First-principles data

Task: estimate the PBEsol result for the Cu monomer on Al(111) with a quarter of the first-layer atoms replaced by Pb (remark: the same calculation in r2SCAN+rVV10 missed its lab check on metal adatoms; the adatom is metastable, as it's lower once it enters or rearranges the surface; the added element's arrangement is assumed).
Answer: atomic adsorption energy with respect to the isolated atom (negative means binding) -3.377 eV

Task: estimate the r²SCAN+rVV10 result for Co adatom on graphene, biaxial tensile strain ε = 3%, single-adatom limit (remark: this method missed its lab check on metal adatoms).
Answer: atomic adsorption energy with respect to the isolated atom (negative means binding) -1.035 eV